DFT results

Task: estimate the Meep, on r2SCAN with the gap of HSE06 result for monoclinic In2V2O7 (No. 12) (gap: HSE06, wavelength: 219, period: 113, width: 34, height: 170).
Answer: wire-grid polarisation extinction ratio for 219 nm light 21.6 dB and wire-grid transmission for the passed polarisation at 219 nm 28 %